DFT results

1. CuAu5Se3 (P-3m1, trigonal): r²SCAN+rVV10 volume per atom 23.5 Å³ per atom
2. MnSeO3 (Pnma, orthorhombic): r²SCAN+U+rVV10 theoretical density 4.95 g/cm^3